DFT results

compound, case, method, remark, lower bound on the orders of magnitude by which uptake is faster on Cu(111) than on SiO₂ at 150 °C, lower bound on the orders of magnitude by which uptake is faster on Cu(111) than on SiO₂ at 250 °C, lower bound on the orders of magnitude by which uptake is faster on Cu(111) than on SiO₂ at 350 °C, upper limit of log10 of the uptake rate on Cu(111) over that on SiO₂ at 150 °C, upper limit of log10 of the uptake rate on Cu(111) over that on SiO₂ at 250 °C, upper limit of log10 of the uptake rate on Cu(111) over that on SiO₂ at 350 °C
pristine Cu(111) compared to a-SiO₂ with a surface OH density of 4.1 per nm², "initial uptake of trichloro(cyclopentadienyl)hafnium after the inhibitor aniline (100 Pa; a full layer wherever it stays), precursor at 10 Pa", transition-state theory on optB88-vdW//r2SCAN+rVV10 (no better than guessing on published processes), "r2SCAN+rVV10 missed its lab check on sticking probabilities; first steps on ideal surfaces, not a film's selectivity; one patch of a glass that a learned potential made; the limits are for a further step that takes 1 s or no time; the slab has a lower form; this approach missed its lab check on selectivity; uptake on Cu(111) is rough; uptake on SiO2 may be too low", -8.7, -9.6, -9.9, 0.1, 0.7, 1.0